DFT results

Within r2SCAN, Pt<sub>3</sub>Zn<sub>5</sub>V in Imm2, orthorhombic is found to have a net spin moment of 0.3 μB/atom.
Within LDA, GaAlFe<sub>6</sub>Si<sub>4</sub> in P6/mmm, hexagonal is found to have a net spin moment of 0.7 μB/atom.
The (100) surface of RuCo2Ni3Al6 in P2/m (12.1 Å film) was studied in HSE06, where its net spin moment equals 0.3 μB/atom.
a (11-20)-oriented RhFrF<sub>6</sub> surface in R-3, rhombohedral (8.0 Å slab) was studied in PBEsol, where its net spin moment equals 0.2 μB/atom.
Within r2SCAN, the (11-20) surface of MnFePdNi in P3m1 (5.1 Å film) is found to have a net spin moment of 2.1 μB/atom.
Cu<sub>3</sub>Ni<sub>2</sub>Co in Pm, monoclinic was studied in HSE12s, where its net spin moment equals 0.7 μB/atom.
Within GAM, a (010)-oriented strontium iron niobate surface in P2<sub>1</sub>/c, monoclinic (11.1 Å slab) (remark: not the ground state) is found to have a net spin moment of 0.5 μB/atom.
PbMn<sub>2</sub>Sc<sub>2</sub>Si in Imma, orthorhombic was studied in HSE06, where its net spin moment equals 1.3 μB/atom.
a (10-11)-oriented Cr<sub>6</sub>W<sub>7</sub> surface in R-3m, rhombohedral (4.1 Å slab) was studied in r2SCAN, where its net spin moment equals 0.9 μB/atom.
Within PBEsol, Pt<sub>2</sub>Ni<sub>5</sub>CoFe<sub>6</sub> in Amm2, orthorhombic is found to have a net spin moment of 1.6 μB/atom.
Within MS1, cubic double perovskite barium holmium tantalate is found to have a net spin moment of 0.4 μB/atom.
Fe2NiTe2 in Ibam was studied in HSE06+D3(BJ), where its net spin moment equals 1.6 μB/atom.
Within LDA, a (100)-oriented PtCo<sub>2</sub>W surface in I-4m2, tetragonal (9.1 Å slab) is found to have a net spin moment of 0.4 μB/atom.
Within PBEsol, a (010)-oriented MoDyB<sub>4</sub> surface in Pbam, orthorhombic (11.6 Å slab) is found to have a net spin moment of 0.8 μB/atom.
The (110) surface of Rb2Co2NiS4 in Fmmm (7.3 Å film) was studied in HSE12s, where its net spin moment equals 0.4 μB/atom.
a (100)-oriented OsK<sub>2</sub>CsO<sub>4</sub> surface in I-4m2, tetragonal (12.8 Å slab) was studied in HSE06, where its net spin moment equals 0.1 μB/atom.